Within PBEsol, NaBTiO4 (I-4, tetragonal) is found to have a lowest optical phonon at the zone centre (negative if imaginary) of 122.3 cm⁻¹.
Be2CdZnSe2S2 (C2, monoclinic) was studied in HSE06, where its lowest optical phonon at the zone centre (negative if imaginary) equals 90.76 cm⁻¹.